First-principles data

At the r2SCAN+rVV10 level, the ligand transfer F* + BBr3 → Br* + BFBr2, which hands Br to a top Li atom (originally bonded to 5 F) on (100) surface of LiF (simulation cell with a 1.18 nm² cross-section parallel to the surface) (remark: not checked against measurements) shows an energy of the most strongly bound state found (relative to the separated reactants) of -1.26 eV and a reaction energy (from the most strongly bound state found to the separated products) of 0.90 eV. At the r2SCAN+rVV10 level, the ligand transfer F* + SiBr4 → Br* + SiFBr3, which hands Br to a top Zn atom (originally bonded to 5 F) on ZnF2(110) (1.65 nm² cell) (remark: not checked against measurements) shows an energy of the most strongly bound state found (relative to the separated reactants) of -1.86 eV and a reaction energy (from the most strongly bound state found to the separated products) of 0.90 eV. At the ωB97M-V//r2SCAN+rVV10 level, the ligand transfer F* + AlCl(CH3)2 → Cl* + AlF(CH3)2, which hands Cl to the added Zr atom (originally bonded to 6 F; already with 1 Cl in place of as many F) on β-ZrF₄(100) decorated with a single ZrF₄ unit (simulation cell with a 1.54 nm² cross-section parallel to the surface) (remark: not checked against measurements) shows an energy of the most strongly bound state found (relative to the separated reactants) of -1.78 eV and a reaction energy (from the most strongly bound state found to the separated products) of 2.08 eV.